crystal & case & theory & remark & result \\
\hline
amorphous HfO$_2$ surface with an OH density of 6.7 nm⁻² & reaction Hf(NMe2)4 → HfC8H24N4(H)* (in which the surface's O-H bond parts, with what it took from the surface in brackets; Hf(NMe2)4 = tetrakis(dimethylamido)hafnium) at a full inhibitor layer of HCOOH (bound by HCOOH + OH* → CHO2* + H2O; 6.7 per nm²), less one molecule per cell,, cell footprint 1.19 nm² & optB88-vdW//r2SCAN+rVV10 & not checked against measurements; one patch of a glass that a learned potential made & adsorbed-product state energy with respect to the isolated reactants -1.27 eV \\
clean TiN(100) & reaction 2 PC6H6O3* → PC6H6O2* + PC6H5O3* + HO* at a full inhibitor layer of phenylphosphonic acid (bound by PhPO3H2 → PC6H6O3* + ½ H2; 4.5 per nm²), cell footprint 1.78 nm² & optB88-vdW//r2SCAN+rVV10 & r2SCAN+rVV10 missed its lab check on layers' densities and losses; other bonds change too; the products may lie far above their lowest places & ΔE$_{rxn}$ (adsorbed products) 1.26 eV \\